Computed values

With HSEsol, we obtain for LiCuBr2 (Pmn21) a calculated E_gap of 3.07 eV.
With HSE06, we obtain for Cs2Pb2Cl3IBr2 (Pmm2) a calculated E_gap of 2.21 eV.